DFT results

Q: What does rev-vdW-DF2//r²SCAN+rVV10 give for the reaction Hf* + 4 F* + 4 HCl(g) → Hf vacancy + HfCl4(g) + 4 HF(g) at a top Hf atom (originally bonded to 5 F and 1 O) on amorphous HfO2 with 6.7 F per nm² (1.19 nm² cell) (remark: r2SCAN+rVV10 missed its lab check on which materials etch; one patch of a glass that a learned potential made; the surface is metastable, as it has a lower form)?
A: The overall reaction energy, normalised to the number of atoms removed is 4.24 eV.

Q: What does HSE06 on r²SCAN+rVV10 geometries give for (Mg, Hf) co-doped layered hexagonal AlN with 25% Mg and 25% Hf on the cation sites, layers held flat (fully relaxed Al24Mg12Hf12N48 supercell, one special quasi-random structure) (remark: this method missed its lab check)?
A: The theoretical VBM–CBM gap (counting any defect levels) is 2.27 eV.

Task: estimate the LDA result for wz-Zn0.67Mg0.33O with a cation-site Sr concentration of 4.17% (fully relaxed Zn30Mg16Sr2O48 supercell, one special quasi-random structure) (remark: not checked against measurements).
Answer: static k value perpendicular to the c-axis at fixed strain 7.64 and εzz (static, z ∥ c) at constant strain 8.73

Q: What does LAK on r²SCAN geometries give for an O atom (bonded to 4 Zn; 2.98 Å from the defect) at an O vacancy (charge +2; the missing O was bonded to 4 Zn; nearest metals Zn at 2.1 Å, Zn at 2.3 Å, Zn at 2.3 Å, Zn at 2.4 Å and Zn at 2.9 Å) in Ga-Zn-O in the amorphous phase (Ga:Zn at. ratio 1:5) (remark: such values missed their lab check; a learned potential made the glass)?
A: The ¹⁷O quadrupolar coupling constant C_Q is -1.58 MHz.

Task: estimate the rev-vdW-DF2//r²SCAN+rVV10 result for the reaction O-H* + Mo(cht)(CO)3 → O-Mo(CO)3(cht·H)* (Mo(cht)(CO)3 = tricarbonyl(cycloheptatriene)molybdenum) on amorphous SiO2 with 4.1 OH per nm² (1.45 nm² cell) (remark: not checked against measurements; one patch of a glass that a learned potential made; the slab has a lower form).
Answer: reaction energy from the separated reactants to the adsorbed products -1.01 eV

Q: What does PBEsol + defect scattering theory give for Os on Al's site in Os2Al3 (I4/mmm) (the 4e Al site) (remark: not checked against measurements; it's magnetic in only some functionals)?
A: The isotropic average of the dilute-limit defect resistivity per at.% is 62.1 μΩ cm per at.%.

Task: estimate the r²SCAN+rVV10 result for monoclinic (P21/c) HfO2 with La on 6.25% of the cation sites and compensating vacancies on 1.56% of the O sites (clamped to the polar phase's (111) plane at +1% biaxial strain, in its own lowest orientation, one quasi-random Hf30La2O63 cell) (remark: not checked against measurements).
Answer: shortest axis of the pseudocubic unit cell 4.950 Å, intermediate pseudo-cubic cell parameter 5.106 Å and largest of the three pseudocubic cell lengths 5.300 Å

Q: What does RPBE//r²SCAN+rVV10 give for Cl-covered Cu(100) at a coverage of 15.8 Cl atoms/nm², starting from the clean surface (simulation cell with a 1.01 nm² cross-section parallel to the surface) (remark: a rebuilt layer, which a real surface needn't reach; r2SCAN+rVV10 missed its lab check on level shifts)?
A: The WF is 5.50 eV and the work-function difference, modified minus unmodified surface is 1.15 eV.

Q: What does HSE06 on r²SCAN+rVV10 geometries give for m-Hf0.5Zr0.5O2 (P21/c) (epitaxially strained to the (001) plane of the polar phase at -2% biaxial strain, in its own lowest-energy orientation, single Hf16Zr16O64 SQS) (remark: not checked against measurements)?
A: The highest occupied energy level vs. that of the ferroelectric Pca2_1 film, aligned on the anions is -0.10 eV and the CBM relative to the polar Pca21 film's CBM, anion-aligned is -0.33 eV.

Q: What does PBEsol ΔSCF on r²SCAN+rVV10 geometries give for a Ta atom (bonded to 5 Cl, and to O of the surface) of intact adsorbed TaCl5 on (110) surface of molybdenum with a 2×1 superstructure of oxygen in threefold hollows at half-monolayer coverage (surface concentration Γ = 0.89 nm⁻²) (remark: its lab check passed, but had no case like this; its calibration, in a metal, may not carry over; at best metastable, as a reacted form is lower; less sure for a transition metal in a compound)?
A: The binding energy Eb of the tantalum 4f7/2 level with respect to the Fermi energy after calibration to one experimental line is 24.93 eV.

Q: What does scalar-relativistic LDA give for a single gas-phase pair of neutral O and Co atoms (b = 0 trajectory on the lowest electronic state found, as a function of relative translational energy) (remark: not checked against measurements)?
A: The distance of closest approach r0 at E = 1 eV is 1.172 Å, the distance of closest approach r0 at E = 3 eV is 1.139 Å, the distance of closest approach r0 at E = 10 eV is 1.054 Å, the distance of closest approach r0 at E = 30 eV is 0.916 Å, the distance of closest approach r0 at E = 100 eV is 0.718 Å and the distance of closest approach r0 at E = 300 eV is 0.547 Å.

Q: What does ωB97X-D3(BJ) give for gaseous AsOI⁺ (doublet, cation of: iodooxoarsenic)?
A: The ω_1 (harmonic, 3 modes in ascending order) is 98 cm^-1, the ω_2 (harmonic, 3 modes in ascending order) is 194 cm^-1 and the ω_3 (harmonic, 3 modes in ascending order) is 1138 cm^-1.

Q: What does PBEsol give for magnesium- and zirconium-codoped wurtzite AlN, with 16.7% and 16.7% of cation sites occupied, respectively ((0001)-oriented film at 0% biaxial strain, single Al32Mg8Zr8N48 special quasirandom structure) (remark: the same calculation in r2SCAN+rVV10 missed its lab check)?
A: The εxx^∞ (x ⊥ c) is 5.39 and the ε∞,∥ is 5.67.

Task: estimate the ωB97M-V//ωB97X-D3(BJ) result for the gas-phase bond fission of NbFCl4 yielding NbFCl3 + Cl (remark: not checked against measurements).
Answer: bond strength (BDE, 0 K) 2.92 eV

Task: estimate the rev-vdW-DF2 result for the NH2/MoSi2(110) adlayer (tetragonal, Mo/Si-terminated substrate) (1.25 nm² of surface per periodic cell) (remark: not checked against measurements; the surface itself rearranges).
Answer: adlayer formation energy per adsorbate at 11.2/nm², with gaseous NH3 and H2 as reference states -0.36 eV, adlayer formation energy per adsorbate at 12.8/nm², with gaseous NH3 and H2 as reference states -0.27 eV and adlayer formation energy per adsorbate at 14.4/nm², with gaseous NH3 and H2 as reference states -0.05 eV

Task: estimate the rev-vdW-DF2 result for SiCl2F2* → SiClF2* + Cl* on the Si-terminated NiSi2(111) surface (remark: not checked against measurements).
Answer: ΔE of reaction with adsorbates at infinite separation -0.86 eV

Task: estimate the ωB97M-V//ωB97X-D3(BJ) result for the gas-phase dissociative ionization e⁻ + TeH(NMe2) → TeH + NMe2⁺ + 2 e⁻ (remark: not checked against measurements; a ground state's spin is unsure; the ion is taken intact, though it has a lower isomer).
Answer: Eth (thermochemical, 0 K) 10.43 eV

Task: estimate the r²SCAN+rVV10 result for tetragonal P42/nmc ZrO2 with Mg substituting 6.25% of the cation sites and charge-compensating vacancies on 3.12% of the O sites (epitaxially strained to the (001) plane of the polar phase at +2% biaxial strain, in its own lowest-energy orientation, single Zr30Mg2O62 SQS) (remark: the tetragonal cell is distorted, and is tetragonal only on average; the cell is held, and may deform if free).
Answer: effective frequency of the polar lattice vibrations 133 cm^-1

Q: What does r2SCAN give for an O atom (bonded to 1 In and 3 Zn at 1.92 to 2.12 Å) in amorphous multicomponent oxide with In, Ga and Zn cations in a mole ratio of 1:3:6 (sample 3, generated by quenching, no defect introduced) (remark: such values missed their lab check; a learned potential made the glass)?
A: The ¹⁷O quadrupolar coupling constant C_Q is 2.99 MHz and the EFG asymmetry parameter η is 0.41.

Q: What does ωB97X-D3(BJ) give for vapor-phase SiH2 insertion into a bond of MoO2Br2 producing MoO2(SiH2Br)Br (remark: a species has a lower, rearranged form)?
A: The Hirshfeld charge of the molybdenum atom in the product is 0.74 e and the Hirshfeld charge of the silicon atom in the product is 0.18 e.

Task: estimate the r²SCAN+rVV10 result for a gain peak (mostly the antisymmetric C-H stretch of CH3 bonded to Al) in the infrared difference spectrum (after less before, reacting groups only, field normal to the surface, 20 cm-1 line width) of the step Si-H* + AlMe3 → Si-AlMe2* + CH4 on 2×1-reconstructed (100) face of silicon with one hydrogen atom chemisorbed on every dimer atom (cell covering 1.2 square nanometres) (remark: not checked against measurements; this method's intensities are noisy on Si and Ge, and weak ones by twofold or more; the product may have lower forms).
Answer: ΔIIR gained per cell (equal-height single line) 18 km/mol

Q: What does ωB97M-V/SMD//B3LYP-D4 give for the aqueous cleavage of the Ge-O bond of GeCl3-OGeH3 (a cluster model of GeO2) by water (3 further explicit waters, in pure water, associative path) (remark: this method missed its lab check; in ωB97M-V/SMD it lies below a neighboring minimum, so is no barrier from that side)?
A: The free energy of the third activated complex (H transfer) relative to the sum of the individual reactant free energies at 25 °C is 25.1 kJ/mol.

Q: What does CCSD(T)//ωB97X-D3(BJ) give for gaseous Sc(NH2) (name: amidoscandium) (remark: not checked against measurements)?
A: The VDE of the anion is 0.58 eV.

Task: estimate the CCSD(T)//ωB97X-D3(BJ) result for the gas-phase dissociative ionization e⁻ + YI3 → YI2⁺ + I + 2 e⁻ (remark: not checked against measurements).
Answer: Eth (thermochemical, 0 K) 10.37 eV

Task: estimate the DD-r²SCAN result for a missing N atom in sinoite (Si2N2O) (total magnetization (μB): 0 for q = -1, 1 for q = -2) (remark: such values missed their lab check).
Answer: vertical electron photoionization energy of the defect in charge state -2 2.01 eV, vertical luminescence energy for valence-band hole capture, initial defect charge -2 6.04 eV and vertical photoionization energy for hole emission from charge state -1 8.01 eV

Q: What does HISS give for O interstitial near the amorphous HfO2/amorphous In3GaZn2O8 interface (0.9 Å into the amorphous HfO2 from interface 1, bonded to 2 Hf + 1 O at charge +1, bonded to 1 Hf + 1 In + 1 Zn at charge -2, Fermi level at the VBM of amorphous In3GaZn2O8, against O2 molecules) (remark: one site in one model; not checked against measurements)?
A: The ΔHf (q = +1) is -0.92 eV, the ΔHf (q = 0) is 0.65 eV, the ΔHf (q = -1) is 3.22 eV and the ΔHf (q = -2) is 4.87 eV.

Q: What does optB88-vdW//rev-vdW-DF2 give for the reaction CH3C* → CH3* + C* on Ir(111) (remark: not checked against measurements)?
A: The ΔE of reaction with adsorbates at infinite separation is 0.97 eV.

Q: What does optB88-vdW//r²SCAN+rVV10 give for the reaction [C2F3O2]* + Hf(NMe2)4 → NMe2* + [C2F3O2]Hf(NMe2)3 (Hf(NMe2)4 = tetrakis(dimethylamido)hafnium) at a full inhibitor layer of CF3COOH (bound by CF3COOH + NH2* → C2O2F3* + NH3; 3.4 per nm²), less one molecule per cell, on amorphous Si3N4 with 4.3×10¹⁴ cm⁻² NH2 and 4.3×10¹⁴ cm⁻² NH (cell footprint 1.16 nm²) (remark: not checked against measurements; an unconfirmed saddle; its edge-sharing tetrahedra may be unusually reactive; one patch of a glass that a learned potential made; the slab has a lower form)?
A: The energy of the transition state with respect to the separated reactants is 1.07 eV and the activation energy from the adsorbed state is 2.12 eV.

Q: What does rev-vdW-DF2 give for NH2* decomposition into NH* and H* on ruthenium (0001) precovered with 5.9 NH nm⁻² (1.02 nm² of surface per periodic cell) (remark: this method missed its lab check on clean surfaces' barriers; the layer rearranges into a lower form than its reference; counts from the reactant's rearranged layer)?
A: The energy barrier for the surface reaction from the adsorbed initial state is 0.94 eV.

Q: What does r2SCAN give for near-interface Sn_In after H addition in a stack of amorphous Al2O3 on (001)-oriented bixbyite In2O3 (at a depth of 0.9 Å from interface 1 in bixbyite In2O3) (remark: one site in one model; a metastable level in HSE06; the passivant doesn't stay bonded at the defect; its depth differs with its charge; the same calculation in HSE06 missed its lab check)?
A: The EV-referenced ε(+1/0) of bixbyite In2O3 is 0.67 eV.

Q: What does binary-encounter-Bethe (BEB) theory on Hartree-Fock orbitals with an ωB97M-V threshold give for gaseous SiCl2(NH2) (name: amidodichlorosilicon) (remark: not checked against measurements)?
A: The total EI cross section (10 eV) is 0.242 Å², the total EI cross section (12 eV) is 0.495 Å², the total EI cross section (15 eV) is 1.63 Å², the total EI cross section (20 eV) is 4.29 Å², the total EI cross section (30 eV) is 7.98 Å² and the total EI cross section (50 eV) is 10.9 Å².

Q: What does rev-vdW-DF2 give for TiCl4 adsorbed at the bare (100) facet of ZrN (molecular adsorption, coverage 0.73 nm⁻²)?
A: The shortest adsorbate–surface Ti–N distance is 2.02 Å.